Calculated properties

formula; case; functional; remark; Fermi level above the 4H-SiC VBM at which charge states +2 and 0 have equal formation energy [eV]
vacant O site near the boundary between a nitrided SiO2 film and the polar faces of the 4H polytype of SiC; 0.9 Å into the amorphous SiO2 from interface 1, the Si face, (0001), of 4H-SiC against nitrided SiO2; HSE06; "one site in one model; this method missed its lab check"; 0.25